- thortveitite-type Sc$_2$Ge$_2$O$_7$, Al in an interstitial position: r²SCAN total magnetic moment of the cell with one extra Al atom relative to the pristine cell 1 μ_B
- MnP-type NiSi in Pnma, interstitial Al: r²SCAN total magnetic moment of the cell with one extra Al atom relative to the pristine cell 0.00 μ_B
- Fe$_5$Ga in Cmmm, Al in an interstitial position: r²SCAN total magnetic moment of the cell with one extra Al atom relative to the pristine cell -0.71 μ_B
- Ni$_3$B in Pnma, Al in an interstitial position: r²SCAN total magnetic moment of the cell with one extra Al atom relative to the pristine cell 0.00 μ_B
- Hg$_4$BeSe$_5$ in I$\bar{4}$, Al in an interstitial position: r2SCAN+rVV10 total magnetic moment of the cell with one extra Al atom relative to the pristine cell 0.00 μ_B
- V$_5$SiC$_2$ in I4/mcm, Al in an interstitial position: r²SCAN total magnetic moment of the cell with one extra Al atom relative to the pristine cell 0.00 μ_B
- Co$_3$Ni in P6$_3$/mmc, Al in an interstitial position: r²SCAN total magnetic moment of the cell with one extra Al atom relative to the pristine cell 1.86 μ_B
- Ni$_2$N in P4/mmm, Al in an interstitial position: r²SCAN total magnetic moment of the cell with one extra Al atom relative to the pristine cell 0.00 μ_B